Calculated properties

| Formula | Symmetry | Case | Method | Remark | Result |
|---|---|---|---|---|---|
| hydrogenated amorphous silicon carbonitride (a-SiCN:H, 21 at.% H, Si46N32C26H28 cell) | - | reaction Si-C + HF → Si-F + H-C of one molecule with one Si-C bond, at one 1.91 Å bond picked for a low product, with the attacked Si bonded to 2 N and 2 C, and the leaving C to 1 H and 3 Si at angles of 84°, 114° and 122° to the bond | PBE0-D3(BJ) on r2SCAN+rVV10 geometries | the same calculation in r2SCAN+rVV10 missed its lab check on reaction energies; the glass is a bond-switching model; this glass's gap and easiest reactions may be those of defects | energy change on reaction, starting from the free gas and the gas-free glass (negative when favoured) -2.17 eV |
| Ru | P63/mmc | in compression along [2-1-10], other stresses relaxed | r2SCAN | past the first instability in r2SCAN | compressive Cauchy stress at a compressive strain of 18% 108.9 GPa |